Simulation summary

[r²SCAN] AlNaSe2 (No. 122): electron effective mass = 0.24 m_e
[PBEsol+D3(BJ)] Br2Cl4K2S (No. 87): electron effective mass = 0.57 m_e
[HSE06+D3(BJ)] scandium oxybromide (ScOBr) (No. 59), sheet, 3-layer stack: electron effective mass = 1.05 m_e
[LDA] Cl2NbSe2 (No. 2), sheet, 2-layer stack: electron effective mass = 2.21 m_e
[HSE06+D3] zinc telluride (ZnTe) (No. 166), sheet, 1L: electron effective mass = 0.11 m_e
[r²SCAN] Ag3O3P (No. 161): electron effective mass = 0.47 m_e
[r²SCAN+rVV10] CsRbMgFeH6 (P3m1) (remark: doubtful): electron effective mass = 1.09 m_e
[PBEsol] ordered Sr2Ta1.5Nb0.5O7 (No. 38): electron effective mass = 0.64 m_e
[r²SCAN] InAl2Ga2P3As2 (Cm) (remark: doubtful): electron effective mass = 0.38 m_e
[HSE06+D3] Pt3S5Se (No. 8) (remark: doubtful): electron effective mass = 0.30 m_e
[PBEsol] CuCdGaS3 (Cm) (remark: doubtful: the gap is so narrow that the bands may be inverted): electron effective mass = 0.08 m_e
[r²SCAN+D3(BJ)] BrHIY (No. 164), sheet, 1L: electron effective mass = 2.45 m_e
[PBEsol] Ni3CdO7 (R-3) (remark: doubtful): electron effective mass = 1.52 m_e
[HSE06] ordered W0.5Mo0.5Se0.5Te1.5 (No. 31): electron effective mass = 0.54 m_e
[PBEsol] SrSn2Te3 (Pmc21) (remark: doubtful): electron effective mass = 0.21 m_e
[GLLB-SC] Hf2ZrS2Se4 (C2/m), sheet, 1 layer (remark: doubtful): electron effective mass = 0.40 m_e
[MS0] AlGa4InSb6 (No. 8): electron effective mass = 0.03 m_e
[SCAN+rVV10] AuKTe2 (No. 127): electron effective mass = 0.57 m_e
[HISS] ordered Mg0.25Cd0.75S0.25Te0.75 (No. 160): electron effective mass = 0.18 m_e
[TASK] LaNa2S4Sb (No. 10): electron effective mass = 0.47 m_e
[r²SCAN] Po3Ra2Sr (No. 164): electron effective mass = 0.37 m_e
[PBEsol] Sr2Nb2O7 (Cmc21): electron effective mass = 0.90 m_e
[HSE06] Mg2GaSbN4 (Pmc21): electron effective mass = 0.20 m_e
[GFN1-xTB (tight binding)] W3Se5Te (Cm) (remark: doubtful: it relaxed to a cell whose proportions differ from the given one's by over 8%): electron effective mass = 0.49 m_e
[r²SCAN] Al2As4Ba2Sr (No. 12): electron effective mass = 0.32 m_e
[N12] rhombohedral barium titanium oxide (No. 160): electron effective mass = 1.35 m_e [expt.: BaTiO3 (P4mm): electron mass 6.5 m_e (n-type)]
[PBEsol] BiIn3Se6 (No. 11): electron effective mass = 0.25 m_e
[LDA] IO2Ta (No. 63): electron effective mass = 0.44 m_e
[r²SCAN] AsCdPSi (No. 24): electron effective mass = 0.29 m_e
[HISS] HTe2V (No. 160), sheet, 2-layer stack: electron effective mass = 0.48 m_e
[r²SCAN+D3(BJ)] ordered Bi2Te0.5Se1.5S (No. 8): electron effective mass = 0.16 m_e
[r²SCAN] C7Ge2HfSi4 (No. 8): electron effective mass = 0.43 m_e